MoV2N (P4/nmm, No. 129) was studied in DFT-HSE06 (remark: doubtful), where its elastic stiffness coefficient c33 equals 457.4 GPa.

Within GFN1-xTB (tight binding), anti-CdI2-type dititanium oxide (P-3m1, No. 164) (ε_[1-100] = -2%, uniaxial) is found to have a computed electronic band gap of 0.00 eV.

Within DFT-PBEsol, Ag7Cu3 (C2/m) is found to have a volume of 15.1 A^3/atom.

ZrTiSi (Pnma) was studied in MACE-MPA-0 (machine-learned potential), where its formation enthalpy equals -0.79 eV atom⁻¹.

Within DFT-r2SCAN, Cd6Rh2Pt (P-3m1, No. 164) (remark: doubtful) is found to have a unit-cell parameter c of 8.684 Å and an average Cd-site bond length (first coordination sphere) of 2.999 Å.

thiourea (CH4N2S) (P21/c, No. 14) was studied in DFT (LDA), where its reciprocal of the direction-averaged inverse hole effective mass equals 2.753 m₀.

SrPdF5 (Immm) was studied in DFT (LDA), where its computed electronic band gap equals 0.00 eV.

Within DFT-PBEsol, SrPd2ZnAl (I-4m2, No. 119) is found to have a volume of 19.5 A^3/atom.